First-principles data

At the OFR2 level, a Sb atom occupying a Si lattice site (Sb_Si) (site 2 of 3) in Fe11Si5 (Pm-3m, cubic) (1 of 10 replaced) shows a N(E) within ~0.4 eV of EF of 0.768 states/eV per atom, a total spin magnetic moment of the cell of 26.56 μ_B and a maximum local spin moment of 2.648 μ_B. According to vdW-DF, a neutral Au vacancy (V_Au) (next to 8 Au and 4 Cu) in Au5Ag2Cu (C2/m, monoclinic) (relative to the pure elements, supercell of 32 atoms) (remark: doubtful: it includes the strain energy of another functional's geometry) has an E_f of 0.07 eV.